Within r²SCAN+rVV10, a free-standing HfO₂ slab (parent phase: monoclinic P21/c, orientation: (1̄11), cation layers: 6) (2 H₂O adsorbed on each face and 2 Y for Hf with 1 V_O, all per 44 Å² cell, dopants mid-slab) (remark: not checked against measurements; sensitive to the arrangement of H) is found to have a magnitude of the dopant-induced change in the vacuum potential step across the slab of 0.50 eV.